crystal & space group & functional & E$_{mix}$ (ref. ScAg and MgAg, both Pm$\bar{3}$m) [meV/atom] \\
\hline
MgScAg2 & P4/mmm & PET-MAD-S 1.6 (machine-learned potential) & 46.72 \\